Computed values

Al₂Ga₃N₆Sc in P31m, (0001) biaxial strain, ε = -0.5%; GGA-PBEsol; ε_zz (z normal to the (0001) plane): 0.370 %
ordered Si₀.₂₅Ge₀.₇₅ in P3m1, (0001) biaxial strain, ε = +3%; GGA-PBEsol; ε_zz (z normal to the (0001) plane): -0.913 %
MoS₂Se₂W in P6̄m2, (0001) biaxial strain, ε = +0.5%; PBE+D3(BJ); ε_zz (z normal to the (0001) plane): -0.173 %
ordered Hf₀.₂Ti₀.₈Se₂ in P3̄m1, (0001) biaxial strain, ε = +2.4%; PBE+D3(BJ); ε_zz (z normal to the (0001) plane): -1.179 %
S₇SeSn₃V in P3m1, (0001) biaxial strain, ε = -1%; rev-vdW-DF2; ε_zz (z normal to the (0001) plane): 0.969 %
HfN in P63/mmc, -3% biaxial strain in the (0001) plane; GGA-PBEsol; ε_zz (z normal to the (0001) plane): 1.664 %
Ge₃N₈Zr₃ in R3, (0001) biaxial strain, ε = +1%; r²SCAN; ε_zz (z normal to the (0001) plane): -0.445 %
lithium thiogallate in P3̄m1, (0001) biaxial strain, ε = +1.5%; GGA-PBEsol; ε_zz (z normal to the (0001) plane): -0.601 %
β-tridymite SiO2 in P63/mmc, -2.4% biaxial strain in the (0001) plane; GGA-PBEsol; ε_zz (z normal to the (0001) plane): 1.865 %
Ga2AlN2P in P3m1, -0.75% biaxial strain in the (0001) plane; GGA-PBE; ε_zz (z normal to the (0001) plane): 0.420 %
CuGe2SnO5 in P3m1, +0.5% biaxial strain in the (0001) plane; rev-vdW-DF2; ε_zz (z normal to the (0001) plane): -0.596 %
MoS₄Ta in P6̄m2, (0001) biaxial strain, ε = -0.5%; PBE+D3(BJ); ε_zz (z normal to the (0001) plane): 0.123 %
C₄Nb₃Zr in R3̄m, (0001) biaxial strain, ε = +1%; GGA-PBEsol; ε_zz (z normal to the (0001) plane): -0.698 %
magnesium orthogermanate in P3̄m1, (0001) biaxial strain, ε = -0.5%; GGA-PBE; ε_zz (z normal to the (0001) plane): 0.178 %
PtCu6 in R-3m, -3% biaxial strain in the (0001) plane; r²SCAN; ε_zz (z normal to the (0001) plane): 2.436 %
MoSeTe in R3m, (0001) biaxial strain, ε = -1%; PBE+D3(BJ); ε_zz (z normal to the (0001) plane): 0.677 %
hexagonal GST-147, (0001) biaxial strain, ε = -2%; rVV10; ε_zz (z normal to the (0001) plane): 2.201 %
tsumoite (bismuth monotelluride), (0001) biaxial strain, ε = -1%; PBE+D3(BJ); ε_zz (z normal to the (0001) plane): 1.127 %
ordered Si₀.₅Ge₀.₄Sn₀.₁ in R3m, (0001) biaxial strain, ε = +0.8%; GGA-PBE; ε_zz (z normal to the (0001) plane): -0.305 %
C₅GeSi₅Sn in R3, (0001) biaxial strain, ε = -2%; GGA-PBE; ε_zz (z normal to the (0001) plane): 0.424 %
Cs4Au6S5 in P31m, +4.5% biaxial strain in the (0001) plane; GGA-PBEsol; ε_zz (z normal to the (0001) plane): -5.264 %
Mo₂Nb₂SSe₇ in P3m1, (0001) biaxial strain, ε = -0.5%; PBE+D3(BJ); ε_zz (z normal to the (0001) plane): 0.170 %
GeO₄Zn₃ in R3m, (0001) biaxial strain, ε = +0.5%; rev-vdW-DF2; ε_zz (z normal to the (0001) plane): -0.410 %
Fe₃GeOS₄ in P6̄m2, (0001) biaxial strain, ε = +2.4%; GGA-PBE; ε_zz (z normal to the (0001) plane): -0.814 %